Calculated properties

compound; symmetry; system; functional; remark; result
CsInCl2; C2/c, #15; on the lattice of CsInBr2; GGA-PBEsol; without LO-TO splitting; highest zone-center phonon frequency 153 cm⁻¹
CdSnGe2O6; R3, #146; -; r2SCAN+rVV10; -; hole mass (harmonic mean over directions) 1.163 m_e
sodium bismuth sulfide (NaBiS2); I41/amd, #141; -; r²SCAN; -; volume 24.1 Å³ per atom
P2O2Te; I4/mmm, #139; -; MACE-MPA-0 (machine-learned potential); -; volume 14.7 Å³ per atom